DFT results

monoclinic MnHgCl2 (space group C2/m), (010) plane strained biaxially by +2.4%
functional: PBEsol
out-of-plane strain ε_⊥ for the (010) orientation: -0.701 %

orthorhombic LiGaSSe (space group I2_12_12_1), (010) plane strained biaxially by -2%
functional: HSE06
out-of-plane strain ε_⊥ for the (010) orientation: 1.918 %

monoclinic CaGaAlSe2S2 (space group P2_1), (010) plane strained biaxially by +0.8%
functional: r2SCAN
out-of-plane strain ε_⊥ for the (010) orientation: -0.365 %